First-principles data

| Compound | Symmetry | System | Functional | Result |
|---|---|---|---|---|
| Co3Cu | P4/mmm | - | PBEsol | ωp ∥ c 5.867 eV; directionally averaged resistivity–mean free path product 6.228 10⁻¹⁶ Ω m²; in-plane ρ0 × λ (⊥ c) 5.618 10⁻¹⁶ Ω m²; ρλ product along [001] 7.957 10⁻¹⁶ Ω m² |
| Ca2VN3 | C2/c | (001) plane strained biaxially by +2.25%, remaining dimensions unchanged | HSE06 | computed smallest direct gap 2.829 eV |